* tellurium at the Σ3 (111)[1-10] symmetric tilt grain boundary in fcc copper, solute concentration at the boundary of 1 atom/0.66 nm²: r²SCAN (remark: not checked against measurements) E(solute at its most stable site on either fracture surface) − E(solute on a substitutional site in bulk Cu) -2.78 eV